DFT results

When Zr2CaBaO6 (P4/mmm) is calculated with PBE, the theoretical band gap is 3.24 eV.
When PbSrTl2I6 (C2/m) (-4.5% biaxial strain parallel to (001)) is calculated with HSE06@PBE, the theoretical band gap is 3.10 eV.
When MgNaBO3 (C2/c) (+1% axial strain in the [100] direction) is calculated with HSE06@PBE, the theoretical band gap is 5.31 eV.
We ran PBE on AlGaNiRu (P4mm) (-3% biaxial (001) strain at constant perpendicular cell length) and found that its theoretical band gap is 0.00 eV.
When MoW3Se6Te2 (Pmm2) (-2% axial strain in the [001] direction) is calculated with HSE06@PBE, the theoretical band gap is 1.17 eV.
When BiLiNa2O4 (P-6m2) is calculated with r2SCAN, the theoretical band gap is 0.00 eV.
As measured, unstrained BN (hexagonal (h-BN), P63/mmc) has a band gap of 5.8 eV (reflection). When w-BN (P63mc) (-2.4% strain along [11-20], no Poisson relaxation) is calculated with GW (G0W0 from PBE), the theoretical band gap is 6.54 eV.
When Cd2SrSb2 (P-3m1) (at the lattice parameters of BaCd2Sb2) is calculated with PBEsol, the theoretical band gap is 0.00 eV.
Measurements on Li3Sb (P63/mmc) find a band gap of 1.0 eV (hexagonal, n-type). When hexagonal Li3Sb is calculated with B3PW91, the theoretical band gap is 1.51 eV.
When LaYO3 (P3m1) (at 2.5 GPa) is calculated with HSE06, the theoretical band gap is 5.52 eV.
When Ba3Hf2TiO9 (P4/mmm) is calculated with HSE06, the theoretical band gap is 3.20 eV.
We ran HSE06 on HfTi2VS8 (Pmmm) (+2% biaxial strain in the (100) plane) and found that its theoretical band gap is 0.00 eV.